{"formula": "Ag3AsO3", "sg": "R3c", "case": "+2% biaxial strain in the (0001) plane, other dimensions held", "xc": "SevenNet-0 (machine-learned potential)", "E(ε) − E(0) [meV atom⁻¹]": 4.426, "average in-plane stress (tensile positive) [GPa]": 2.289}
{"formula": "rhombohedral ordered Sn0.5Ge0.5Te", "sg": "R-3m, rhombohedral", "case": "biaxially strained by +1.6% in the (0001) plane", "xc": "GGA-PBEsol", "E(ε) − E(0) [meV atom⁻¹]": 3.500, "average in-plane stress (tensile positive) [GPa]": 1.278}